Calculated properties

| Formula | Case | Theory | Remark | Result |
|---|---|---|---|---|
| zinc-blende AlP | W<sub>Al</sub> center | HSE06 | spin-orbit coupling matters here, and is left out; less sure for a partly filled d or f shell | charge-state transition level (+1/0) referenced to the VBM 1.64 eV; charge-state transition level (+1/0) under the CBM 0.64 eV |
| free-standing single layer of 1T-SnS<sub>2</sub> with one adsorbed carbon atom | - | dielectric-dependent range-separated hybrid r2SCAN | the same atoms are lower as another defect; such values missed their lab check | charge-state transition level (+2/+1) referenced to the VBM 1.09 eV; charge-state transition level (+2/+1) under the CBM 2.49 eV; Fermi-level position of the +2/+1 charge-state transition, with the vacuum level as zero -6.94 eV; charge-state transition level (+1/0) referenced to the VBM 2.02 eV; charge-state transition level (+1/0) under the CBM 1.56 eV; Fermi-level position of the +1/0 charge-state transition, with the vacuum level as zero -6.00 eV |